Calculated properties

Q: What does DFT (r2SCAN) give for Mg1 Pd3 Sb4 Sr2 (P-4m2)?
A: The wavelength (dip in reflectance) is 560 nm and the reflectance (dip in reflectance) is 27 %.

Q: What does DFT (r2SCAN) give for ruarsite (RuAsS)?
A: The mean Bader basin volume (Ru) is 14.6 Å³, the mean Bader basin volume (As) is 17.3 Å³ and the mean Bader basin volume (S) is 16.8 Å³.

Q: What does r²SCAN+rVV10 give for Nb3 S8 V1 (R-3m)?
A: The elastic constant (C11) is 145 GPa, the elastic constant (C12) is 23.2 GPa, the elastic constant (C13) is 11.6 GPa, the elastic constant (C33) is 47.3 GPa, the elastic constant (C44) is 6.4 GPa and the elastic constant (C14) is -0.3 GPa.

Task: estimate the DFT (r2SCAN) result for Pd3 Sc1 Sn1 (Cmcm).
Answer: wavelength (dip in reflectance) 400 nm and reflectance (dip in reflectance) 40 %

In the lab, Br1 Gd1 H2 (phase not stated) shows a band gap of 2.66 eV.
Task: estimate the hybrid DFT (HSE06) result for Br1 Gd1 H2 (R-3m).
Answer: calculated band gap 2.54 eV

Q: What does r²SCAN+U+rVV10 give for MnSnGeCl6 (P-31c)?
A: The formation energy is -1.17 eV/atom.

Task: estimate the DFT (r2SCAN) result for C14 PrMn2 (remark: 4f moments left out).
Answer: log moment slope with log volume 0.55 and hydrostatic bulk modulus 48.2 GPa

Q: What does DFT (r2SCAN) give for Al6 Hf1 Mo1 (P4/mmm)?
A: The reflectance (450 nm) is 54 %, the reflectance (550 nm) is 48 %, the reflectance (633 nm) is 53 % and the reflectance (650 nm) is 54 %.

Q: What does r²SCAN+rVV10 give for C11H21AlO6 (P-1)?
A: The distance to the next valence band is 0.24 eV.

Task: estimate the r²SCAN+rVV10 result for Ag1 Bi2 S5 Sn1 (Cmc21).
Answer: volume 23.8 Å³/atom

Task: estimate the DFT (r2SCAN) result for Sc3 Ti1 Zn4 (P4/mmm).
Answer: states at the Fermi level per eV per atom of its element (Sc 3d) 1.04, states at the Fermi level per eV per atom of its element (Ti 3d) 0.67 and states at the Fermi level per eV per atom of its element (Zn 3d) 0.015

Task: estimate the r²SCAN+rVV10 result for In1 O3 Sb1 (R-3).
Answer: field gradient Vzz (In) 2.38 ×10²¹ V/m², field gradient's asymmetry (In) 0.00, quadrupole coupling size (In) 44.5 MHz, highest NQR line (In) 7.41 MHz, field gradient Vzz (Sb) -32.1 ×10²¹ V/m² and field gradient's asymmetry (Sb) 0.00